Formula	System	Method	Remark	Result
H atom on the Al-terminated θ-CuAl₂(001) surface precovered with 6.8 I/nm²	1.46 nm² of surface per periodic cell	optB88-vdW//rev-vdW-DF2	the same calculation in rev-vdW-DF2 missed its lab check on clean surfaces; the surface itself rearranges	formation energy (against H2(g)) -0.11 eV; change in adsorption energy from the clean surface (positive if weaker) 0.03 eV
hexagonal wurtzite CdS (P6₃mc) containing 5.5×10²⁰ In per cm³ on Cd sites, 2.78% of them	periodic impurity array (q = 0), undoped r2SCAN+rVV10 latt. params., w/o SOC	r²SCAN	the same calculation in HSE06 missed its lab check	Fermi level above the valence band edge 2.495 eV; rise of the absorption edge 0.980 eV; optical effective mass of the electrons 0.391 m_e; unscreened plasma energy 1.40 eV